DFT results

At the MS2 level, ZnLi2GeS2Se2 (space group C2) (remark: doubtful: it includes the strain energy of another functional's geometry) shows a ΔE$_{f}$ of -0.88 eV atom⁻¹.